crystal & symmetry & system & method & result \\
\hline
CaSi3 & I4/mmm & silicon-site arsenic (site 2 of 2), 1 in every 48 substituted & PET-OMat-S (machine-learned potential) & substitution energy -0.26 eV \\
Cs2I6U & P-3m1 & - & PET-OMat-S (machine-learned potential) & ΔH_f -1.35 eV per atom \\